DFT results

formula; symmetry; system; functional; remark; result
sillimanite (Al2SiO5); -; boron-on-silicon substitution; HSE06; -; "(0/1-) acceptor level above the valence band 1.53 eV; (0/1-) acceptor level below the conduction band 5.55 eV"
BaAl2Te4; P4/nbm; nitrogen-on-tellurium substitution; r2SCAN+rVV10 with HSE06 band edges; further charges may be stable; "unpaired-spin count for q = 0 1; unpaired-spin count for q = -1 0.00"
Zn4Se3S; R3m; (11-20) facet, Zn4Se3S termination above Zn4Se3S, from the bulk band edges; HSE06; -; E_vac − E_VBM 6.29 eV
cubic diamond (C); -; defect pair of a substitutional silicon impurity and a substitutional germanium impurity; HSE06; -; "(1+/0) donor level above the valence band 0.48 eV; (1+/0) donor level below the conduction band 4.83 eV"
collinsite (Ca2Mg(PO4)2·2H2O); -; hydrogen vacancy, site 2i at 0.08 0.17 0.68; r2SCAN with HSE06 band edges; -; "unpaired-spin count for q = +1 0.00; unpaired-spin count for q = 0 1; unpaired-spin count for q = -1 0.00"
SrSbF5; Pbcm; -; r2SCAN; -; "minimum antimony–fluorine bond distance d_min 1.98 Å; minimum strontium–fluorine bond distance d_min 2.49 Å"
chalcopyrite-ordered Ga2SbAs; -; arsenic on the gallium site, in the growth that favours it most; r2SCAN+rVV10 with HSE06 band edges; -; E_form (EF at midgap) 2.05 eV
NaCuZrS3; Cmcm; Ni on Zr's site; r2SCAN with HSE06 band edges; -; "zero-phonon line energy E_ZPL for capture of an electron by the defect with charge -1 0.86 eV; relaxation energy for electron capture in charge state -1 0.64 eV; mean phonon energy Eph for capture of an electron by the -1 charge state 28 meV; lower bound on the Huang–Rhys factor S for electron capture in charge state -1 22.4; classical barrier for nonradiative electron capture in the -1 charge state 0.02 eV"
V3Si0.75Sb0.25; Pm-3n; random solid solution; r2SCAN; -; E_form -0.45 eV per atom
β-Si3N4; -; tantalum hopping between interstitial positions, q=+2, unpaired electrons: 3; HSE06; this method missed its lab check; E_mig for diffusion along [0 0 1] 1.83 eV
AgCuHgGeTe4; I-4; (112) facet, AgCuHgGe termination above Te; r2SCAN+rVV10; -; workfunction 4.55 eV
tetragonal DyNbO4; -; self-trapped hole (STH); r2SCAN; -; "EST 0.39 eV; level energy relative to the VBM (E − E_VBM) 1.42 eV; lattice distortion energy 1.03 eV; hopping activation energy Ea 0.11 eV"
TiS; P-6m2; dilute Hf solute on Ti's site; r2SCAN; with a chemical potential of -1.56 eV for the replaced atom; solution enthalpy referenced to the pure solute element -1.52 eV
monoclinic Ga2O3; -; defect pair of an indium-on-gallium substitution and a carbon-on-oxygen substitution; r2SCAN; "the host may rearrange around C_O–In_Ga(+2); the host may rearrange around C_O(+2)"; complex binding energy for (C_O–In_Ga)^{2+} from C_O^{2+} + In_Ga^{0} (energy cost of separating the pair) -0.06 eV
SrLaCoO4; I4mm; (110) surface, ending in half a plane of O over SrLaCoO2, from the bulk band edges; r2SCAN+U; -; electron affinity χ 4.18 eV
CaYCuSe3; Cmcm; (010) surface, ending in Ca over 2 Se, from the bulk band edges; HSE06; -; electron affinity χ 2.19 eV
PdSeS; P212121; -; r2SCAN+rVV10; -; "layer height h from lowest to highest nucleus 1.49 Å; interlayer spacing in the crystal 3.82 Å; minimum interatomic separation between neighbouring layers 3.27 Å"
La4Bi2O9; P1; Cl on O's site, site 1a at 0.17 0.6 0.58; r2SCAN with HSE06 band edges; -; emission bandwidth at 300 K for hole capture by a center of charge -1 0.50 eV
Fe5B2P; I4/mcm; (101) surface, ending in half a plane of P over Fe; r2SCAN; -; scalar surface stress ½ Tr f (positive if tensile) 2.5 N/m
wolframite-type InNbO4; -; (010) facet, 2 O termination above In; r2SCAN; -; scalar surface stress ½ Tr f (positive if tensile) 1.5 N/m
NaIr2P2; I4/mmm; neutral Na vacancy, Na-rich; r2SCAN; -; formation enthalpy 1.19 eV
hexagonal CdTe; -; yttrium-on-cadmium substitution, in the growth that favours it most; r2SCAN+rVV10 with HSE06 band edges; -; E_form (EF at midgap) 0.82 eV
Ag3Ga2AlSe6; I-4; (103) surface, ending in 3 Se over 3 Ga, from the bulk band edges; HSE06; -; electron affinity χ 4.51 eV
CsBi2Br7; P-1; (001) facet, Br termination above Br and Bi, from the bulk band edges; HSE06; -; E_vac − E_VBM 7.64 eV